First-principles data

Calculations on the (100) facet of FeCoNi (#12) (11.9 Å film) with r²SCAN (remark: doubtful: it includes the strain energy of another functional's geometry) yield a specific surface energy of 2.03 J m-2.

Calculations on the (001) surface of Ta2MoSi6 (C222) (13.1 Å film) with r²SCAN+rVV10 (remark: doubtful: it includes the strain energy of another functional's geometry) yield a specific surface energy of 2.64 J m-2.

With r²SCAN, we obtain for the (110) facet of Nb₅CN₄ (#87) (14.8 Å film) (remark: doubtful: it includes the strain energy of another functional's geometry) a specific surface energy of 1.67 J m-2.

With r²SCAN, we obtain for the (001) facet of Al₄GeO₈ (#12) (15.1 Å film) a specific surface energy of 1.74 J m-2.

Calculations on the (112̄0) facet of In₂PSb (#156) (8.9 Å film) with WC (remark: doubtful: it includes the strain energy of another functional's geometry) yield a specific surface energy of 0.40 J m-2.

As measured, Sn (I41/amd) has a mean surface energy of 0.685 J/m² (solid-vapour, at the melting point). Calculations on the (100) facet of β-Sn (#141) (8.9 Å film) with GGA-PBEsol (remark: doubtful: it includes the strain energy of another functional's geometry) yield a specific surface energy of 0.50 J m-2.

With GGA-PBE, we obtain for the (100) surface of CsFe2SiAs (I4mm) (3.7 Å film) (remark: doubtful: it includes the strain energy of another functional's geometry) a specific surface energy of 0.90 J m-2.

With PBE+D3(BJ), we obtain for the (0001) facet of β-Ge₃N₄ (6.2 Å film) a specific surface energy of 2.11 J m-2.

Calculations on the (001) surface of MnP-type ZrTe (Pnma) (7.0 Å film) with PET-OMat-S (machine-learned potential) yield a specific surface energy of 0.53 J m-2.

Calculations on the (100) facet of PtCu₆ (#12) (8.6 Å film) with PET-OMAD-S (machine-learned potential) yield a specific surface energy of 1.76 J m-2.

With DFT-LDA, we obtain for the (112̄0) facet of NiAs-type NiTe (4.0 Å film) a specific surface energy of 0.59 J m-2.

With GGA-PBEsol, we obtain for the (101̄0) facet of Al₂Cu (#164) (12.3 Å film) a specific surface energy of 1.25 J m-2.

With DFT-LDA, we obtain for the (112̄0) facet of Ga₂AsBi (#160) (4.2 Å film) a specific surface energy of 0.45 J m-2.

With SevenNet-0 (machine-learned potential), we obtain for the (010) surface of Ta2O5 (Pmmn) (13.0 Å film) a specific surface energy of 0.61 J m-2.

With GGA-PBEsol, we obtain for the (100) facet of ReGe₂ (#12) (8.0 Å film) a specific surface energy of 1.83 J m-2.

Calculations on the (100) facet of B27 TiSi (9.6 Å film) with PET-OMat-S (machine-learned potential) yield a specific surface energy of 2.27 J m-2.

Calculations on the (101̄0) facet of Pt₂Si (#189) (11.2 Å film) with vdW-DF2 (remark: doubtful: it includes the strain energy of another functional's geometry) yield a specific surface energy of 0.92 J m-2.

Calculations on the (110) facet of ZnO (#216) (11.3 Å film) with DFT-LDA (remark: doubtful: it includes the strain energy of another functional's geometry) yield a specific surface energy of 1.17 J m-2.

With GGA-PBE, we obtain for the (010) facet of FeNiB₂ (#11) (9.0 Å film) (remark: doubtful: it includes the strain energy of another functional's geometry) a specific surface energy of 2.92 J m-2.

Calculations on the (11-20) surface of InAlBi2 (R-3m) (6.4 Å film) with GGA-PBE yield a specific surface energy of 0.41 J m-2.

With PBE+D3(BJ), we obtain for the (112̄0) facet of In₂AsSb (#160) (11.2 Å film) (remark: doubtful: it includes the strain energy of another functional's geometry) a specific surface energy of 0.54 J m-2.

With PET-OMat-S (machine-learned potential), we obtain for the (001) facet of TiGeSi (#13) (6.1 Å film) a specific surface energy of 1.53 J m-2.

Calculations on the (101̄0) facet of TiNi₂Al₃ (#164) (9.7 Å film) with MEAM (force field) yield a specific surface energy of 1.25 J m-2.

Calculations on the (010) facet of Sb₄Se₃Te₃ (#12) (8.3 Å film) with rSCAN (remark: doubtful: it includes the strain energy of another functional's geometry) yield a specific surface energy of 0.17 J m-2.